hexagonal Au2Al2Sn (space group P63/mmc, hexagonal)
functional: r2SCAN meta-GGA
density: 9.46 g/cm³
signed distance to the hull of all other phases (positive above): 10 meV/atom
atomization energy per atom: 3.77 eV per atom
N(EF): 0.26 per eV per atom

γ-titanium aluminide (space group P4/mmm, tetragonal)
functional: r2SCAN meta-GGA
density: 3.86 g/cm³
signed distance to the hull of all other phases (positive above): -22 meV/atom
atomization energy per atom: 4.58 eV per atom
N(EF): 0.76 per eV per atom
observed: TiAl (L1_0, P4/mmm): cohesive energy = 4.51 eV per atom; TiAl (γ, L1_0, P4/mmm): density = 3.837 g/cm³

monoclinic Cu2HgGeTe3Se (space group Cm, monoclinic)
functional: r2SCAN+rVV10
density: 6.68 g/cm³
signed distance to the hull of all other phases (positive above): 14 meV/atom
atomization energy per atom: 3.07 eV per atom

LaHfN2 (space group R-3m)
functional: r2SCAN meta-GGA
density: 10.04 g/cm³
signed distance to the hull of all other phases (positive above): -9 meV/atom
atomization energy per atom: 6.77 eV per atom
N(EF): 0.27 per eV per atom

Zr2NbGe2 (space group P4/mbm)
functional: r2SCAN+rVV10
density: 7.61 g/cm³
signed distance to the hull of all other phases (positive above): 15 meV/atom
atomization energy per atom: 6.23 eV per atom
N(EF): 0.38 per eV per atom

cubic CoScTe (space group F-43m, cubic)
functional: r2SCAN+rVV10
density: 7.13 g/cm³
signed distance to the hull of all other phases (positive above): 134 meV/atom
atomization energy per atom: 4.70 eV per atom

KSmS2 (space group R-3m)
functional: r2SCAN+rVV10
density: 3.95 g/cm³
signed distance to the hull of all other phases (positive above): -178 meV/atom

orthorhombic Cs2CdTe2 (space group Ibam, orthorhombic)
functional: r2SCAN+rVV10
density: 4.69 g/cm³
signed distance to the hull of all other phases (positive above): -42 meV/atom
atomization energy per atom: 2.67 eV per atom

triclinic Y3Ru(PO4)4 (space group P1, triclinic)
functional: r2SCAN meta-GGA
density: 4.61 g/cm³
signed distance to the hull of all other phases (positive above): 102 meV/atom
atomization energy per atom: 6.03 eV per atom

orthorhombic MgRh3 (space group Imm2, orthorhombic)
functional: r2SCAN meta-GGA
density: 9.79 g/cm³
signed distance to the hull of all other phases (positive above): -11 meV/atom
atomization energy per atom: 4.77 eV per atom
N(EF): 0.60 per eV per atom

GaAlN2 (space group P3m1)
functional: r2SCAN+rVV10
density: 4.77 g/cm³
signed distance to the hull of all other phases (positive above): 8 meV/atom
atomization energy per atom: 5.28 eV per atom

monoclinic NiGa15Si8Te8 (space group C2, monoclinic)
functional: r2SCANh
density: 4.86 g/cm³
signed distance to the hull of all other phases (positive above): 101 meV/atom

monoclinic gallium(III) sulfide (space group Cc, monoclinic)
functional: r2SCAN meta-GGA
density: 3.58 g/cm³
signed distance to the hull of all other phases (positive above): -31 meV/atom
atomization energy per atom: 3.70 eV per atom
observed: density = 3.65 g/cm³ (298 K), cohesive energy = 3.92 eV per atom (heats of formation)

orthorhombic Na2AgSb (space group Cmcm, orthorhombic)
functional: r2SCAN+rVV10
density: 4.46 g/cm³
signed distance to the hull of all other phases (positive above): -30 meV/atom
atomization energy per atom: 2.48 eV per atom

double perovskite Sr2LuBiO6
functional: r2SCAN+rVV10
density: 7.57 g/cm³
signed distance to the hull of all other phases (positive above): -60 meV/atom
atomization energy per atom: 5.56 eV per atom

Sr16Cr7TiSb8O48 (space group I4/m)
functional: r2SCAN+U
density: 5.98 g/cm³
signed distance to the hull of all other phases (positive above): 11 meV/atom
N(EF): 0.06 per eV per atom

tetragonal LaGaAl (space group I41md, tetragonal)
functional: r2SCAN meta-GGA
density: 5.31 g/cm³
signed distance to the hull of all other phases (positive above): 16 meV/atom
atomization energy per atom: 4.13 eV per atom
N(EF): 0.61 per eV per atom

chalcopyrite AgGaSe2 (space group I-42d)
functional: r2SCAN+rVV10
density: 5.69 g/cm³
signed distance to the hull of all other phases (positive above): -28 meV/atom
atomization energy per atom: 3.42 eV per atom
observed: density = 5.84 g/cm³ (chalcopyrite, X-ray), cohesive energy = 3.651 eV per atom (mass spectrometry)

orthorhombic Cr11Si24Sb (space group F222, orthorhombic)
functional: r2SCANh
density: 5.25 g/cm³
signed distance to the hull of all other phases (positive above): 263 meV/atom

tetragonal CuBe2GaS4 (space group I-42m, tetragonal)
functional: r2SCAN meta-GGA
density: 3.53 g/cm³
signed distance to the hull of all other phases (positive above): 27 meV/atom
atomization energy per atom: 4.21 eV per atom

monoclinic TiV3O9 (space group C2/m, monoclinic)
functional: r2SCAN+U
density: 3.69 g/cm³
signed distance to the hull of all other phases (positive above): 46 meV/atom

Ta3Ga2 (space group P4/mbm), no spin
functional: r2SCAN meta-GGA
density: 13.80 g/cm³
atomization energy per atom: 6.27 eV per atom
N(EF): 0.294 per eV per atom

Zr5ZnSb3 (space group P63/mcm)
functional: r2SCAN meta-GGA
density: 7.79 g/cm³
signed distance to the hull of all other phases (positive above): -66 meV/atom
atomization energy per atom: 4.97 eV per atom
N(EF): 0.42 per eV per atom

rhombohedral As3Se4 (space group R-3m, rhombohedral)
functional: r2SCAN+rVV10
density: 5.65 g/cm³
atomization energy per atom: 2.85 eV per atom
N(EF): 0.443 per eV per atom